DFT results

Crystal & Symmetry & Method & Remark & Result \\
\hline
SbAlF6 & R-3, No. 148 & vdW-DF2 & - & C13 39.64 GPa; C33 91.33 GPa; C44 49.91 GPa; Poisson's ratio (Voigt–Reuss–Hill average) 0.249; polycrystalline longitudinal sound velocity 4.676 km s⁻¹; transverse acoustic velocity vT in polycrystalline form 2.703 km s⁻¹ \\
ZnAl3 & P-6m2, No. 187 & HISS & - & C13 63.65 GPa; C33 107.5 GPa; C44 10.76 GPa; Poisson's ratio (Voigt–Reuss–Hill average) 0.387; polycrystalline longitudinal sound velocity 5.269 km s⁻¹; transverse acoustic velocity vT in polycrystalline form 2.261 km s⁻¹ \\
MgInAlO4 & R3m, No. 160 & DFT (PBEsol) & - & C13 115.3 GPa; C33 268.0 GPa; C44 70.03 GPa; Poisson's ratio (Voigt–Reuss–Hill average) 0.323; polycrystalline longitudinal sound velocity 7.261 km s⁻¹; transverse acoustic velocity vT in polycrystalline form 3.714 km s⁻¹ \\
VGaRu2 & P4/mmm & HSE12s & - & C13 177.6 GPa; C33 484.9 GPa; C44 151.7 GPa; Poisson's ratio (Voigt–Reuss–Hill average) 0.273; polycrystalline longitudinal sound velocity 6.805 km s⁻¹; transverse acoustic velocity vT in polycrystalline form 3.803 km s⁻¹ \\
InGaAlBSb4 & I-4, No. 82 & DFT (PBEsol) & - & C13 43.06 GPa; C33 87.35 GPa; C44 41.39 GPa; Poisson's ratio (Voigt–Reuss–Hill average) 0.263; Vickers hardness HV from an empirical formula 4.996 GPa; polycrystalline longitudinal sound velocity 4.334 km s⁻¹ \\
ordered In0.5Ga0.5Ni & P4/mmm, No. 123 & hybrid DFT (HSE06) & - & C13 117.1 GPa; C33 194.6 GPa; C44 71.38 GPa; Poisson's ratio (Voigt–Reuss–Hill average) 0.333; polycrystalline longitudinal sound velocity 4.865 km s⁻¹; transverse acoustic velocity vT in polycrystalline form 2.437 km s⁻¹ \\
InBi & P4/nmm & DFT (PBEsol) & doubtful: it relaxed to a cell whose proportions differ from the given one's by over 8% & C13 30.65 GPa; C33 44.82 GPa; C44 31.23 GPa; Poisson's ratio (Voigt–Reuss–Hill average) 0.292; polycrystalline longitudinal sound velocity 2.709 km s⁻¹; transverse acoustic velocity vT in polycrystalline form 1.468 km s⁻¹ \\
Y3Sc2InN6 & P3m1 & DFT (PBEsol) & - & C13 94.98 GPa; C33 354.0 GPa; C44 107.8 GPa; Poisson's ratio (Voigt–Reuss–Hill average) 0.236; polycrystalline longitudinal sound velocity 7.559 km s⁻¹; transverse acoustic velocity vT in polycrystalline form 4.442 km s⁻¹ \\
NbIrCo2 & P4/mmm & N12 & - & C13 190.4 GPa; C33 406.6 GPa; C44 175.7 GPa; Drude plasma energy ħω_p averaged over directions 4.721 eV; intraband plasma frequency ωp (E ∥ ab) 4.586 eV; unscreened plasma frequency along c 4.979 eV \\
ordered Sn0.25Ge0.125Si0.625 & P-42m, No. 111 & hybrid DFT (HSE06) & - & C13 50.23 GPa; C33 131.1 GPa; C44 62.93 GPa; Poisson's ratio (Voigt–Reuss–Hill average) 0.221; Vickers hardness HV from an empirical formula 7.894 GPa; polycrystalline longitudinal sound velocity 6.092 km s⁻¹ \\
Rb3Ag3Sb2 & R-3m, No. 166 & DFT (PBEsol) & - & C13 12.95 GPa; C33 37.03 GPa; C44 10.42 GPa; Poisson's ratio (Voigt–Reuss–Hill average) 0.303; polycrystalline longitudinal sound velocity 2.464 km s⁻¹; transverse acoustic velocity vT in polycrystalline form 1.309 km s⁻¹ \\
Y2GaC & R-3m & DFT (PBEsol) & - & C13 49.52 GPa; C33 78.60 GPa; C44 42.68 GPa; Poisson's ratio (Voigt–Reuss–Hill average) 0.283; polycrystalline longitudinal sound velocity 4.733 km s⁻¹; transverse acoustic velocity vT in polycrystalline form 2.602 km s⁻¹ \\
GdCuMnGe2 & I-4m2, No. 119 & DFT (PBEsol) & - & C13 82.37 GPa; C33 171.1 GPa; C44 65.89 GPa; largest on-site spin moment 7.011 μB; Poisson's ratio (Voigt–Reuss–Hill average) 0.271; polycrystalline longitudinal sound velocity 4.682 km s⁻¹ \\
Mg2CuInSe4 & I-42m, No. 121 & DFT (PBEsol) & - & C13 46.71 GPa; C33 68.81 GPa; C44 24.52 GPa; Poisson's ratio (Voigt–Reuss–Hill average) 0.352; polycrystalline longitudinal sound velocity 4.166 km s⁻¹; transverse acoustic velocity vT in polycrystalline form 1.989 km s⁻¹ \\
InGa4AlN6 & P3m1, No. 156 & DFT (PBEsol) & - & C13 93.63 GPa; C33 364.9 GPa; C44 77.21 GPa; Poisson's ratio (Voigt–Reuss–Hill average) 0.276; Vickers hardness HV from an empirical formula 14.18 GPa; polycrystalline longitudinal sound velocity 7.174 km s⁻¹ \\
ordered In0.2Al0.8Sb & I-4m2, No. 119 & hybrid DFT (HSE06) & - & C13 39.26 GPa; C33 82.15 GPa; C44 38.67 GPa; Poisson's ratio (Voigt–Reuss–Hill average) 0.260; Vickers hardness HV from an empirical formula 4.633 GPa; polycrystalline longitudinal sound velocity 4.565 km s⁻¹ \\
MgMnPd4Au2N2 & I4/mmm, No. 139 & DFT (PBEsol) & not the ground state & C13 122.1 GPa; C33 268.6 GPa; C44 53.33 GPa; largest on-site spin moment 2.919 μB; Poisson's ratio (Voigt–Reuss–Hill average) 0.375 \\
MnPb2 & I4/mcm, No. 140 & DFT (PBEsol) & not the ground state & C13 29.16 GPa; C33 86.56 GPa; C44 22.90 GPa; largest normal-mode wavenumber at the simulation cell's Brillouin-zone center 164.2 cm^-1; largest on-site spin moment 3.310 μB; Poisson's ratio (Voigt–Reuss–Hill average) 0.256 \\
Zr3CoNi2Zn3 & P-62m, No. 189 & DFT (PBEsol) & - & C13 135.7 GPa; C33 160.0 GPa; C44 76.26 GPa; largest on-site spin moment 0.281 μB; Poisson's ratio (Voigt–Reuss–Hill average) 0.367; polycrystalline longitudinal sound velocity 5.096 km s⁻¹ \\
HgSnCl6 & R-3, No. 148 & DFT (PBEsol) & - & C13 18.34 GPa; C33 49.25 GPa; C44 6.96 GPa; Poisson's ratio (Voigt–Reuss–Hill average) 0.345; polycrystalline longitudinal sound velocity 2.759 km s⁻¹; transverse acoustic velocity vT in polycrystalline form 1.342 km s⁻¹ \\
AlWCN & P3m1, No. 156 & DFT (PBEsol) & - & C13 130.0 GPa; C33 441.6 GPa; C44 32.20 GPa; Drude plasma energy ħω_p averaged over directions 3.055 eV; intraband plasma frequency ωp (E ∥ ab) 3.054 eV; unscreened plasma frequency along c 3.057 eV \\
BiRhF6 & R-3, No. 148 & DFT (PBEsol) & - & C13 21.97 GPa; C33 58.52 GPa; C44 33.50 GPa; polycrystalline longitudinal sound velocity 2.728 km s⁻¹; transverse acoustic velocity vT in polycrystalline form 1.685 km s⁻¹; ΘD (elastic) 225.4 K \\
CaAgAsO4 & I-4, No. 82 & DFT (PBEsol) & - & C13 49.07 GPa; C33 47.09 GPa; C44 6.31 GPa; Poisson's ratio (Voigt–Reuss–Hill average) 0.443; polycrystalline longitudinal sound velocity 3.906 km s⁻¹; transverse acoustic velocity vT in polycrystalline form 1.252 km s⁻¹ \\
Ga4AlP4As & I-4m2 & DFT (PBEsol) & - & C13 59.06 GPa; C33 127.5 GPa; C44 62.55 GPa; Poisson's ratio (Voigt–Reuss–Hill average) 0.249; Vickers hardness HV from an empirical formula 7.454 GPa; polycrystalline longitudinal sound velocity 6.039 km s⁻¹ \\